Calculated properties

optB88-vdW gives ordered InGa₀.₅Al₀.₅BAs₃ in Cm an alloy formation enthalpy from the Cm parent compounds In₂Ga₃AlAs₆ and In₂B₃AlAs₆ of -10.83 meV per atom.